With PBEsol, we obtain for In₅P₃As₂ [R3m] a mean atomic volume of 26.5 Å³ per atom.
With PBEsol, we obtain for SrCaRu₂O₆ (strontium calcium ruthenium oxide) [Imm2] a magnetization M of 0.35 μ_B/atom.